monoclinic Mg2SnGeO6 (space group C2/m) | r2SCAN+D3(BJ) (remark: doubtful: the cell and its end members may not have kept one structure) | energy relative to the composition-weighted average of MgGeO3 and MgSnO3 in their Cmcm forms: 13.22 meV per atom